Relaxed structures from a DFT study of these cases:
- tetrakis(ethylmethylamido)hafnium adsorbed on amorphous HfO2 with 6.7 F per nm²
- the reaction F* + Hf(NEtMe)4 → NEtMe* + HfF(NEtMe)3 (Hf(NEtMe)4 = tetrakis(ethylmethylamido)hafnium) on amorphous HfO2 with 6.7 F per nm²

They can include metastable forms and reference structures, such as a clean host or a free molecule. Learned potentials proposed many of the starting structures, and made any amorphous part.

A slab (C3F7H14Hf28NO55), relaxed in r2SCAN+rVV10 with the first 49 atoms held:
108
Lattice="11.0452 0 0 -0.3012 10.8186 0 0 0 35" pbc="T T F"
H 3.936 6.808 6
O 4.146 7.474 6.655
H 0.503 1.544 7.021
H 2.618 3.776 7.006
O 1.034 0.885 7.479
O 1.971 3.436 7.627
H 6.892 8.544 7.691
O 1.544 9.102 7.87
O 9.528 8.735 8.066
Hf 3.057 7.979 8.209
H 4.377 10.627 8.22
O 2.018 6.307 8.3
O 4.565 9.685 8.312
O 6.901 8.256 8.61
Hf -0.088 9.996 8.558
O 10.165 4.413 8.75
Hf 2.333 1.742 8.914
O 4.261 1.958 8.916
Hf 1.026 4.792 8.981
H 6.879 6.044 8.958
O 9.872 0.572 9.287
O 6.962 5.309 9.578
O 7.57 2.533 9.751
Hf 8.725 8.243 9.782
O 1.72 0.124 9.932
Hf 5.617 9.168 10.042
O 1.548 3.061 10.13
Hf 8.717 4.309 10.109
O 3.958 7.954 10.117
Hf 5.618 2.347 10.356
O 9.403 6.454 10.39
O 10.53 9.066 10.431
O 5.564 0.263 10.567
Hf 8.797 1.012 10.78
O 7.66 9.826 10.836
O 0.983 5.385 10.872
O 5.046 4.194 10.951
O 6.887 7.56 10.973
O 9.74 2.813 11.216
Hf 6.206 5.764 11.69
O 1.466 8.172 11.661
Hf 0.732 10.249 11.7
Hf -0.152 6.857 11.828
Hf 0.517 3.438 11.92
O 7.726 4.499 11.956
O 4.279 2.08 12.061
O 6.846 1.814 12.203
Hf 3.387 7.977 12.179
O 5.192 9.052 12.168
O 9.942 0.187 12.271
O 0.974 1.497 12.355
O 4.18 6.144 12.36
O 10.298 5.04 12.611
O 2.766 10.195 12.583
Hf 5.159 0.323 12.651
Hf 7.39 8.705 12.744
Hf 4.037 3.962 12.814
O 9.404 8.116 12.822
O 2.05 4.098 13.191
O 6.849 6.84 13.393
O 6.704 10.459 13.512
Hf 7.389 3.178 13.609
O 5.776 4.396 13.656
O 0.41 9.893 13.732
O 0.4 6.851 13.934
Hf 10.736 1.062 14.003
O 2.977 8.088 14.228
O 8.799 1.778 14.346
O -0.042 3.144 14.255
O 3.796 2.729 14.542
O 4.444 0.104 14.553
Hf 10.297 5.131 14.597
O 8.312 4.736 14.745
Hf 10.127 8.61 14.776
Hf 2.221 10.101 14.759
O 7.86 8.671 14.921
O 1.536 1.175 15.032
O 6.401 1.9 14.973
Hf 1.919 3.308 15.132
Hf 7.789 0.224 15.184
Hf 7.481 6.601 15.246
O 3.307 5.168 15.393
Hf 1.925 6.838 15.392
O 9.516 10.513 15.363
O 9.478 6.82 15.626
F 5.523 7.152 15.842
Hf 4.63 1.601 15.907
O 0.841 5.021 15.854
O 0.96 8.604 15.862
F 3.356 0.02 16.65
F 6.453 0.171 16.738
F 5.227 3.474 16.816
Hf 4.652 5.469 16.816
F 2.863 2.633 16.873
F 6.798 5.498 16.895
F 3.181 7.071 17.023
N 4.21 5.325 18.772
H 1.811 3.998 18.957
H 6.103 4.399 19.011
H 2.47 6.435 19.012
C 5.159 4.524 19.544
C 3.035 5.68 19.557
H 4.776 3.52 19.766
C 2.128 4.495 19.875
H 1.24 4.836 20.411
H 2.627 3.755 20.501
H 5.385 5.021 20.495
H 3.365 6.151 20.494

A molecule (C9FH24HfN3), relaxed in r2SCAN+rVV10:
38
C9FH24HfN3
F 0.207 1.338 -2.029
Hf 0.042 0.275 -0.416
C -2.314 -0.767 -2.205
C -2.88 -0.573 -0.807
N -1.885 -0.074 0.126
C -2.453 0.134 1.443
H -1.474 -1.469 -2.199
H -1.972 0.178 -2.632
H -3.072 -1.177 -2.874
H -3.736 0.12 -0.853
H -3.285 -1.529 -0.438
H -3.281 0.859 1.417
H -1.696 0.507 2.134
H -2.858 -0.8 1.858
C 2.909 -0.45 -1.463
C 2.247 -1.758 -1.062
N 0.895 -1.563 -0.568
C 0.271 -2.825 -0.221
H 2.952 0.249 -0.621
H 2.375 0.033 -2.285
H 3.935 -0.622 -1.791
H 2.24 -2.443 -1.924
H 2.854 -2.254 -0.286
H -0.742 -2.662 0.15
H 0.838 -3.35 0.561
H 0.215 -3.501 -1.087
C -0.286 3.216 0.634
C 0.664 2.513 1.59
N 0.91 1.134 1.208
C 1.84 0.491 2.117
H -0.481 4.236 0.965
H -1.252 2.701 0.584
H 0.129 3.269 -0.375
H 0.249 2.545 2.611
H 1.615 3.069 1.633
H 1.454 0.484 3.147
H 2.809 1.011 2.14
H 2.015 -0.543 1.818

A slab (C3F7H14Hf28NO55), relaxed in r2SCAN+rVV10 with the first 49 atoms held:
108
Lattice="11.0452 0 0 -0.3012 10.8186 0 0 0 35" pbc="T T F"
H 3.936 6.808 6
O 4.146 7.474 6.655
H 0.503 1.544 7.021
H 2.618 3.776 7.006
O 1.034 0.885 7.479
O 1.971 3.436 7.627
H 6.892 8.544 7.691
O 1.544 9.102 7.87
O 9.528 8.735 8.066
Hf 3.057 7.979 8.209
H 4.377 10.627 8.22
O 2.018 6.307 8.3
O 4.565 9.685 8.312
O 6.901 8.256 8.61
Hf -0.088 9.996 8.558
O 10.165 4.413 8.75
Hf 2.333 1.742 8.914
O 4.261 1.958 8.916
Hf 1.026 4.792 8.981
H 6.879 6.044 8.958
O 9.872 0.572 9.287
O 6.962 5.309 9.578
O 7.57 2.533 9.751
Hf 8.725 8.243 9.782
O 1.72 0.124 9.932
Hf 5.617 9.168 10.042
O 1.548 3.061 10.13
Hf 8.717 4.309 10.109
O 3.958 7.954 10.117
Hf 5.618 2.347 10.356
O 9.403 6.454 10.39
O 10.53 9.066 10.431
O 5.564 0.263 10.567
Hf 8.797 1.012 10.78
O 7.66 9.826 10.836
O 0.983 5.385 10.872
O 5.046 4.194 10.951
O 6.887 7.56 10.973
O 9.74 2.813 11.216
Hf 6.206 5.764 11.69
O 1.466 8.172 11.661
Hf 0.732 10.249 11.7
Hf -0.152 6.857 11.828
Hf 0.517 3.438 11.92
O 7.726 4.499 11.956
O 4.279 2.08 12.061
O 6.846 1.814 12.203
Hf 3.387 7.977 12.179
O 5.192 9.052 12.168
O 9.941 0.187 12.272
O 0.973 1.496 12.355
O 4.179 6.143 12.359
O 10.298 5.04 12.609
O 2.766 10.195 12.582
Hf 5.158 0.322 12.651
Hf 7.39 8.705 12.745
Hf 4.037 3.962 12.814
O 9.404 8.116 12.823
O 2.05 4.098 13.191
O 6.849 6.841 13.393
O 6.703 10.459 13.514
Hf 7.388 3.178 13.608
O 5.776 4.396 13.656
O 0.409 9.893 13.732
O 0.4 6.85 13.933
Hf 10.735 1.062 14.003
O 2.978 8.087 14.229
O 8.798 1.778 14.346
O -0.042 3.143 14.255
O 3.796 2.73 14.543
O 4.443 0.106 14.553
Hf 10.297 5.13 14.595
O 8.313 4.736 14.743
Hf 10.127 8.611 14.777
Hf 2.22 10.101 14.76
O 7.861 8.671 14.921
O 1.536 1.174 15.033
O 6.401 1.903 14.976
Hf 1.919 3.307 15.134
Hf 7.788 0.226 15.185
Hf 7.485 6.6 15.246
O 3.305 5.17 15.395
Hf 1.925 6.836 15.392
O 9.515 10.514 15.364
O 9.479 6.82 15.626
F 5.525 7.155 15.847
Hf 4.628 1.6 15.908
O 0.84 5.019 15.853
O 0.96 8.605 15.862
F 3.356 0.014 16.649
F 6.448 0.173 16.738
F 5.217 3.478 16.823
Hf 4.66 5.477 16.815
F 2.862 2.63 16.874
F 6.803 5.489 16.888
F 3.175 7.065 17.029
H 1.552 4.77 18.52
N 4.262 5.396 18.787
H 6.03 4.245 18.992
H 2.781 6.808 19.208
C 1.949 4.85 19.534
C 5.146 4.528 19.564
C 3.112 5.837 19.574
H 4.646 3.602 19.875
H 2.259 3.853 19.85
H 1.141 5.179 20.191
H 5.492 5.048 20.465
H 3.439 5.983 20.611

A slab (C12F8H38Hf29N4O55), relaxed in r2SCAN+rVV10 with the first 49 atoms held:
146
Lattice="11.0452 0 0 -0.3012 10.8186 0 0 0 35" pbc="T T F"
H 3.936 6.808 6
O 4.146 7.474 6.655
H 0.503 1.544 7.021
H 2.618 3.776 7.006
O 1.034 0.885 7.479
O 1.971 3.436 7.627
H 6.892 8.544 7.691
O 1.544 9.102 7.87
O 9.528 8.735 8.066
Hf 3.057 7.979 8.209
H 4.377 10.627 8.22
O 2.018 6.307 8.3
O 4.565 9.685 8.312
O 6.901 8.256 8.61
Hf -0.088 9.996 8.558
O 10.165 4.413 8.75
Hf 2.333 1.742 8.914
O 4.261 1.958 8.916
Hf 1.026 4.792 8.981
H 6.879 6.044 8.958
O 9.872 0.572 9.287
O 6.962 5.309 9.578
O 7.57 2.533 9.751
Hf 8.725 8.243 9.782
O 1.72 0.124 9.932
Hf 5.617 9.168 10.042
O 1.548 3.061 10.13
Hf 8.717 4.309 10.109
O 3.958 7.954 10.117
Hf 5.618 2.347 10.356
O 9.403 6.454 10.39
O 10.53 9.066 10.431
O 5.564 0.263 10.567
Hf 8.797 1.012 10.78
O 7.66 9.826 10.836
O 0.983 5.385 10.872
O 5.046 4.194 10.951
O 6.887 7.56 10.973
O 9.74 2.813 11.216
Hf 6.206 5.764 11.69
O 1.466 8.172 11.661
Hf 0.732 10.249 11.7
Hf -0.152 6.857 11.828
Hf 0.517 3.438 11.92
O 7.726 4.499 11.956
O 4.279 2.08 12.061
O 6.846 1.814 12.203
Hf 3.387 7.977 12.179
O 5.192 9.052 12.168
O 9.967 0.178 12.242
O 0.99 1.499 12.341
O 4.185 6.147 12.367
O 10.294 5.045 12.605
O 2.79 10.197 12.579
Hf 5.17 0.313 12.67
Hf 4.032 3.949 12.824
O 9.401 8.114 12.804
Hf 7.379 8.729 12.752
O 2.048 4.105 13.18
O 6.853 6.849 13.391
Hf 7.372 3.173 13.612
O 6.706 10.467 13.564
O 5.771 4.388 13.674
O 0.424 9.885 13.711
O 0.396 6.855 13.925
Hf 10.743 1.069 13.963
O -0.046 3.15 14.233
O 2.958 8.1 14.234
O 8.81 1.797 14.282
O 4.442 0.165 14.575
O 3.787 2.766 14.583
Hf 10.295 5.123 14.585
O 8.306 4.747 14.729
Hf 10.128 8.595 14.743
Hf 2.233 10.115 14.716
O 7.899 8.653 14.921
O 1.523 1.192 15.004
Hf 1.91 3.297 15.117
Hf 7.879 0.265 15.249
O 6.448 1.883 15.166
Hf 7.503 6.622 15.236
O 9.556 10.5 15.282
O 3.288 5.238 15.359
Hf 1.874 6.871 15.397
O 9.497 6.805 15.63
F 5.485 7.184 15.745
O 0.836 5.024 15.848
O 0.92 8.611 15.87
Hf 4.614 1.611 16.015
H 8.146 3.228 16.402
F 2.93 10.77 16.583
F 5.149 3.636 16.703
Hf 4.61 5.588 16.729
F 6.173 10.527 16.684
H 10.68 1.751 16.821
F 2.783 2.662 16.897
F 6.758 5.57 16.89
F 3.16 7.136 17.045
N 8.66 1.444 17.434
C 8.269 2.88 17.426
H 10.353 0.197 17.554
C 10.103 1.252 17.609
H 10.148 3.96 17.642
H 7.247 2.974 17.842
H 7.828 7.67 17.925
H 6.2 8.366 17.885
C 9.191 3.846 18.157
H 8.716 4.828 18.185
H 4.349 10.022 18.161
N 5.108 1.262 18.312
C 7.072 8.211 18.528
Hf 7.197 0.569 18.649
H 10.455 1.647 18.568
F 4.244 5.387 18.599
H 2.482 0.47 18.681
H 9.642 8.906 18.879
N 7.611 9.507 18.886
C 4.276 10.817 18.903
H 5.398 3.248 19.005
H 3.734 2.71 19.075
C 4.768 2.386 19.212
H 9.404 3.544 19.181
C 3.147 0.052 19.434
H 6.287 6.38 19.4
C 8.914 9.408 19.533
C 6.688 7.341 19.723
H 2.514 9.855 19.658
H 9.305 10.402 19.765
H 4.916 10.517 19.771
H 7.447 3.306 20.099
H 3.075 0.644 20.345
H 4.913 2.107 20.259
H 5.919 7.837 20.319
H 7.547 7.144 20.365
H 8.874 8.855 20.478
N 7.49 1.269 20.554
C 7.542 2.661 20.977
H 9.703 2.726 21.19
H 6.99 10.167 21.394
H 6.671 2.891 21.613
C 7.489 0.374 21.704
C 8.812 3.039 21.738
H 8.859 4.12 21.883
H 8.445 0.377 22.244
H 6.707 0.665 22.422
H 8.845 2.572 22.723
